WC gives a Zr-for-Sc substitution in ScTiMn4 (No. 216) (substituted fraction x = 1/4) a density of states within about 0.4 eV of the Fermi level of 1.180 states/eV per atom, a spin polarisation near the Fermi level of 31.40 %, a net spin moment of the cell of 9.347 μB and a largest spin moment on one atom of 0.775 μB.